First-principles data

We ran r2SCAN meta-GGA on an O atom (bonded to 4 In; 3.81 Å from the defect) at an O vacancy holding one H (charge +1; as H on metal; the missing O was bonded to 2 In and 1 Ga; nearest metals Ga at 1.9 Å, In at 2.3 Å, In at 2.6 Å, In at 3.2 Å and In at 3.4 Å) in amorphous indium-gallium oxide (2:1 In:Ga) (remark: such values missed their lab check; a learned potential made the glass) and found that its NQCC C_Q for ¹⁷O is -2.98 MHz and its quadrupolar asymmetry is 0.34.
When the reaction Si-CH3 + H2S → Si-SH + CH4 of one molecule with one Si-CH3 bond in porous organosilica glass (SiCOH) with Me/Si = 2/3 (simulation cell: Si27C18O45H54) (at one 1.84 Å bond picked as typical, with the attacked Si bonded to O at 1.62, O at 1.62, O at 1.64 and C at 1.84 Å, and the leaving C to H at 1.09, H at 1.09, H at 1.10 and Si at 1.84 Å at angles of 111°, 111° and 111° to the bond) is calculated with PBE0-D3(BJ) on r2SCAN+rVV10 geometries (remark: the same calculation in r2SCAN+rVV10 missed its lab check on reaction energies; the glass is a bond-switching model), the reaction energy (relative to the gas-phase molecule and pristine glass, by-product in the gas phase, negative if exothermic) is -0.65 eV.
When the band of the O-H stretch of OH bonded to Si (2 modes per cell) at the reacting site after the step O-SiMe3* + WF6 → O-WF5* + SiMe3F (earlier: SiMe3(NMe2) binds at O-H and loses NMe2 as HNMe2) on alpha-cristobalite SiO2 (101) surface carrying 4.9 × 10¹⁴ single silanols/cm² (cell area 1.6 nm²) is calculated with r2SCAN+rVV10 (remark: the product may have lower forms), the average length of the stretching bonds is 0.961 Å and the longitudinal Cartesian force constant between the bonded atoms is 50.0 eV/Å².
We ran r2SCAN meta-GGA on a freestanding 1.94-nm-thick (001)-oriented thin film of zirconium trialuminide [I4/mmm] (D0₂₃, 13 atomic layers, symmetric Al termination, cleaved 2.14 Å above the next Al–Zr plane) (remark: this method missed its lab check on elements' work functions) and found that its work function is 4.20 eV.
We ran optB86b-vdW on r2SCAN geometries on nitrogen-site iron (Fe(N)) in molybdenum mononitride [Pnma] (remark: not checked against measurements; the perfect host can distort, which makes this less sure) and found that its solution energy of Fe relative to bulk Fe and N2 is 4.91 eV.
When tellurium-site boron (B(Te)) in ordered Mg0.75Cd0.25Te [P-43m] (atomically ordered alloy, each species in equilibrium with its pure elemental phase) is calculated with HSE06 hybrid DFT (remark: a lower state may be missing; an unsure finite-size correction; not checked against measurements), the defect formation energy at the valence band maximum (q = +5) is 3.84 eV.
We ran DD-PBE0 on r2SCAN geometries on silver interstitial in hydrogenated SiCN glass, 21 at.% hydrogen (q = +1 e, averaged over the simulation cells) (remark: not checked against measurements; the glass is a bond-switching model; the guest binds to a flaw of the glass in some cells) and found that its effective migration barrier over 10 Å, measured from the lowest site is 1.75 eV.
When the reaction CH2NH2* → CH2NH* + H* on Al/Cu-terminated η2-CuAl(001) (axes b < c < a) is calculated with r2SCAN+rVV10//rev-vdW-DF2 (remark: the same calculation in rev-vdW-DF2 missed its lab check), the activation energy (E_a) relative to the adsorbed reactant state is 1.35 eV.
When Ga migration by the vacancy mechanism in VN [P-6m2] (on V's site, paired with a vacancy of V, rich limits set by the pure elements or spontaneous vacancies, ignoring other compounds) is calculated with r2SCAN meta-GGA (remark: this method missed its lab check; a structure wasn't relaxed in its final electronic state; diffusion in real samples may be far faster), the Q with thermal equilibrium vacancies (V-rich limit) is 6.57 eV and the Q with thermal equilibrium vacancies (N-rich limit) is 3.86 eV.
When a substitutional Pd atom in the topmost atomic layer of the stepped Mo(321) surface is calculated with r2SCAN+rVV10 on rescaled rev-vdW-DF2 geometries (remark: the same calculation in rev-vdW-DF2 missed its lab check on pure metals), the Pd_Mo defect formation energy with chemical potentials from solid Pd and solid Mo is -0.77 eV and the E_seg (vs. equivalent site 4.0 Å deep, negative when this site is preferred) is -1.67 eV.
We ran HSE06 hybrid DFT on oxygen vacancy (V_O) close to the interface between amorphous La2O3 and amorphous HfO2 (interface 2, depth 4.5 Å into a-La2O3, 4 lanthanum neighbors) (remark: one site in one model) and found that its net spin moment of the cell at charge +1 is 1 μB, its R_min(La-La) across the vacancy (charge +1) is 3.88 Å and its max. Hirshfeld spin per atom (La, q = +1) is 0.23 μB.
When the reactant complex of the gas-phase abstraction Pt(CH3)2(cod) + Br → Pt(cyclo[CH2CH2CHCHCH2CHCHCH])(CH3)2 + HBr (doublet; cod: 1,5-cyclooctadiene) is calculated with PBE0-D3(BJ)//ωB97X-D3(BJ) (remark: not checked against measurements), the enthalpy relative to the separated reactants at 298 K is -106.5 kJ/mol.